Simulation summary

Formula & Symmetry & Case & Method & Remark & Result \\
\hline
α-cristobalite SiO2(101) with 4.9 single silanols per nm² & - & band of the antisymmetric Hf-Cl stretch of Cl bonded to Hf (one mode per cell) at the reacting site after the step Zn-O-H* + HfCl4 → Zn-O-HfCl3* + HCl (earlier: ZnMe2 binds at O-H and loses Me as CH4, then H2O replaces the grafted group's Me with OH, releasing CH4), 1.6 nm² cell & r2SCAN+rVV10 & such values missed their lab check in r2SCAN+rVV10; the product may have lower forms; less sure, as it couples to atoms that were held & harmonic frequency 388 cm⁻¹; harmonic frequency with H replaced by D 387 cm⁻¹ \\
ferroelectric orthorhombic HfO$_{2}$ & - & substitutional C on the O site (C$_{O}$), charge +3, at a 4-fold site of O, C1 symmetry, local vibrational mode: the 2nd highest of 2, an asymmetric O-C-O stretch & RPBE at r2SCAN's lattice & its lab check passed, but had no case like this & harmonic vibrational frequency 965 cm⁻¹ \\
pristine Si(001)(2×1) & - & band of the bend of GeH bonded to Ge and two Si (2 modes per cell) at the reacting site after the step Ge2H6(g) → Ge2H5* + H* (at the two atoms of one dimer (bare Ge and bare Ge)), A$_{cell}$ = 2.4 nm² & PBEsol & the product may have lower forms & intensity-weighted mean harmonic frequency 533 cm⁻¹ \\
diamond-cubic Ge & Fd-3m & Al on Ge's site next to N on Ge's site, at the measured lattice, charge -2, Cs symmetry, local vibrational mode: the highest of 5, shared by the defect's N and Al & HSE06 & the cell may be too small & harmonic mode frequency ω (64-site supercell, Brillouin zone sampled at one point) 683 cm⁻¹ \\
amorphous InGaZnO$_{4}$ surface model (OH coverage = 6.9 nm⁻²) & - & gain peak (mostly the O-H stretch of hydrogen-bonded OH bonded to two Zn) in the infrared difference spectrum (after less before, reacting groups only, field normal to the surface, 20 cm-1 line width) of the step O-SiH3* + H2O → O-SiH2(OH)* + H2 (earlier: SiH3(NiPr2) binds at O-H and loses NiPr2 as HNiPr2), A$_{cell}$ = 1.2 nm² & r2SCAN+rVV10 & such values missed their lab check in r2SCAN+rVV10; one small patch, and a learned potential made the glass; the product may have lower forms & harmonic frequency 3646 cm⁻¹ \\
β-Si$_{3}$N$_{4}$(0001) with 6.0 NH$_{2}$/nm² and 6.0 NH/nm² & - & band of the N-H stretch of weakly hydrogen-bonded NH bonded to two Si (2 modes per cell) at the reacting site before the step N-H* + SiHCl3 → N-SiHCl2* + HCl, A$_{cell}$ = 1.5 nm² & r2SCAN+rVV10 & such values missed their lab check in r2SCAN+rVV10 & intensity-weighted mean harmonic frequency 3394 cm⁻¹; harmonic frequency with H replaced by D 2479 cm⁻¹ \\
bare (0001)-oriented Ru & - & band of the wag of H bonded to Ru and Si (the higher in wavenumber of 2 such; one mode per cell) at the reacting site before the step Cl* + SiH3* → SiH3Cl (earlier: SiH3Cl dissociates at its bond to Cl), A$_{cell}$ = 1.0 nm² & rev-vdW-DF2 & such values missed their lab check in r2SCAN+rVV10 & harmonic frequency 427 cm⁻¹ \\
Ga$_{2}$O$_{3}$(010) (β phase, clean surface) & - & gain peak (mostly the antisymmetric C-H stretch of CH3 bonded to Si) in the infrared difference spectrum (after less before, reacting groups only, field normal to the surface, 20 cm-1 line width) of the step SiMe3(NMe2) → SiMe3* + NMe2*, A$_{cell}$ = 1.4 nm² & r2SCAN+rVV10 & such values missed their lab check in r2SCAN+rVV10; the product may have lower forms & harmonic frequency 3078 cm⁻¹ \\